Calculated properties

GeSiO₄ (space group P6₃), ε_biax = -2% in the (0001) plane by PBE -> energy relative to the unstrained cell 3.650 meV/atom, mean in-plane stress, positive in tension -1.491 GPa
Mg₂Cd₂Se₃Te (space group Cm), under biaxial strain of +2.4% in the (001) plane, other dimensions fixed by PBE+D3(BJ) -> energy relative to the unstrained cell 10.07 meV/atom, mean in-plane stress, positive in tension 2.270 GPa
Mo6Cu7 (space group R-3m), +2% biaxial strain in the (0001) plane by MACE-MPA-0 (machine-learned potential) -> energy relative to the unstrained cell 12.97 meV/atom, mean in-plane stress, positive in tension 7.387 GPa
CoNi3Ge2Si2 (space group P4mm), +0.8% uniaxial strain along [001] by SevenNet-0 (machine-learned potential) -> energy relative to the unstrained cell 0.612 meV/atom, uniaxial stress, positive in tension 1.948 GPa
HfZrSe₄ (space group I-4m2), uniaxial strain ε = -1.5% along [001] by PET-OMat-S+D3(BJ) (machine-learned potential) -> energy relative to the unstrained cell 0.800 meV/atom, uniaxial stress, positive in tension -0.703 GPa
CaCN₂ (space group R-3m), ε_biax = +0.5% in the (0001) plane by SevenNet-0 (machine-learned potential) -> energy relative to the unstrained cell 0.250 meV/atom, mean in-plane stress, positive in tension 0.539 GPa
Al3As2Sb (space group P3m1), +1.5% uniaxial strain along [0001], other dimensions held by PET-MAD-S 1.6 (machine-learned potential) -> energy relative to the unstrained cell 2.198 meV/atom, uniaxial stress, positive in tension 1.858 GPa
In2Ga2SeTe3 (space group Fmm2), -1.5% biaxial strain in the (100) plane by RPBE -> energy relative to the unstrained cell 1.772 meV/atom, mean in-plane stress, positive in tension -0.579 GPa